At the r²SCAN+rVV10 level, Tl4SnSBr4 (No. 6) shows a volume of 31.5 Å3/atom.